Computed values

formula; space group; system; theory; remark; ΔE_f [eV]
RuO2; P42/mnm; neutral C interstitial, 24-atom cell, Ru-rich; PBE; doubtful: it includes the strain energy of another functional's geometry; 3.69
spinel ZnGa2O4; Fd-3m; neutral Ga vacancy, 28-atom cell, from the pure elements; revPBE+D3; doubtful: it includes the strain energy of another functional's geometry; 9.34